Ti5RuFe4 (P4/mmm), (110)-oriented surface, 4.2 Å film by hybrid DFT (HSE06) (remark: doubtful: it includes the strain energy of another functional's geometry) → surface energy 3.15 J/m2